Computed values

CH2CH2I on Cp-precovered Mo(110) (2.3 Cp/nm²), 1.75 nm² cell
functional: rev-vdW-DF2
remark: an adsorbed state may be short-lived
shortest bond from adsorbate C to surface Mo: 2.29 Å
shortest bond from adsorbate H to surface Mo: 2.06 Å
longest C-H bond length within the adsorbate: 1.15 Å
C-C bond length within the adsorbate: 1.49 Å
C-I bond length within the adsorbate: 2.33 Å